Calculated properties

Within transition-state theory on r2SCAN+rVV10, a single Ru adatom on Cu(111) with Pb in a quarter of its top layer (remark: not checked against measurements; the adatom is metastable, as it's lower once it enters or rearranges the surface; functionals disagree on its spin; the added element's arrangement is assumed; the prefactor is assumed, and may be tenfold off) is found to have an exchange rate per path with a surface atom at 25 °C of 9.9e-08 s⁻¹, an exchange rate per path with a surface atom at 100 °C of 0.00080 s⁻¹, an exchange rate per path with a surface atom at 250 °C of 23 s⁻¹ and an exchange rate per path with a surface atom at 400 °C of 6700 s⁻¹.
Within transition-state theory on r2SCAN+rVV10, a single Ru adatom on Mo(110) with Pd in a quarter of its top layer (remark: not checked against measurements; the added element's arrangement is assumed; the prefactor is assumed, and may be tenfold off) is found to have an exchange rate per path with a surface atom at 25 °C of 0.00046 s⁻¹, an exchange rate per path with a surface atom at 100 °C of 0.63 s⁻¹, an exchange rate per path with a surface atom at 250 °C of 2400 s⁻¹ and an exchange rate per path with a surface atom at 400 °C of 230000 s⁻¹.
a Mo adatom on W(211) was studied in transition-state theory on r2SCAN+rVV10 with PBEsol's prefactor (remark: this method missed its lab check on barriers; the program warned about an electronic state; the slab's magnetism may be an artefact; the prefactor is assumed, and may be tenfold off), where its exchange rate per path with a surface atom at 25 °C equals 1.3e-21 s⁻¹, its exchange rate per path with a surface atom at 100 °C equals 6.6e-15 s⁻¹, its exchange rate per path with a surface atom at 250 °C equals 2.9e-07 s⁻¹ and its exchange rate per path with a surface atom at 400 °C equals 0.0049 s⁻¹.
an isolated Mo adatom on Co(0001) whose top layer contains Sn at a fraction of 1/4 was studied in transition-state theory on r2SCAN+rVV10 with RPBE's prefactor (remark: not checked against measurements; the adatom is metastable, as it's lower once it enters or rearranges the surface; the program warned about an electronic state; the added element's arrangement is assumed; the prefactor is assumed, and may be tenfold off), where its exchange rate per path with a surface atom at 25 °C equals 8.5e-13 s⁻¹, its exchange rate per path with a surface atom at 100 °C equals 6.8e-08 s⁻¹, its exchange rate per path with a surface atom at 250 °C equals 0.027 s⁻¹ and its exchange rate per path with a surface atom at 400 °C equals 34 s⁻¹.
a single Mo adatom on Ru(0001) covered by one pseudomorphic Au layer was studied in transition-state theory on RPBE with r2SCAN+rVV10's prefactor (remark: not checked against measurements; the added element's arrangement is assumed; the prefactor is assumed, and may be tenfold off), where its exchange rate per path with a surface atom at 25 °C equals 510000 s⁻¹, its exchange rate per path with a surface atom at 100 °C equals 9.8e+06 s⁻¹, its exchange rate per path with a surface atom at 250 °C equals 2.8e+08 s⁻¹ and its exchange rate per path with a surface atom at 400 °C equals 1.8e+09 s⁻¹.
Within transition-state theory on r2SCAN+rVV10, an isolated Cu adatom on Ta(110) whose top layer contains Ga at a fraction of 1/4 (remark: not checked against measurements; the added element's arrangement is assumed; the prefactor is assumed, and may be tenfold off) is found to have an exchange rate per path with a surface atom at 25 °C of 0.24 s⁻¹, an exchange rate per path with a surface atom at 100 °C of 100 s⁻¹, an exchange rate per path with a surface atom at 250 °C of 110000 s⁻¹ and an exchange rate per path with a surface atom at 400 °C of 5.1e+06 s⁻¹.
an Ir self-adatom on Ir(111) with 25 at.% Zn in the outermost layer was studied in transition-state theory on r2SCAN+rVV10 (remark: not checked against measurements; the added element's arrangement is assumed; the prefactor is assumed, and may be tenfold off), where its exchange rate per path with a surface atom at 25 °C equals 3.1e-08 s⁻¹, its exchange rate per path with a surface atom at 100 °C equals 0.00030 s⁻¹, its exchange rate per path with a surface atom at 250 °C equals 11 s⁻¹ and its exchange rate per path with a surface atom at 400 °C equals 3600 s⁻¹.
Within transition-state theory on PBEsol with r2SCAN+rVV10's prefactor, a single Al adatom on Al(111) with Ge in a quarter of its top layer (remark: not checked against measurements; the added element's arrangement is assumed; the prefactor is assumed, and may be tenfold off) is found to have an exchange rate per path with a surface atom at 25 °C of 1.5e+08 s⁻¹, an exchange rate per path with a surface atom at 100 °C of 1.2e+09 s⁻¹, an exchange rate per path with a surface atom at 250 °C of 1.2e+10 s⁻¹ and an exchange rate per path with a surface atom at 400 °C of 4.3e+10 s⁻¹.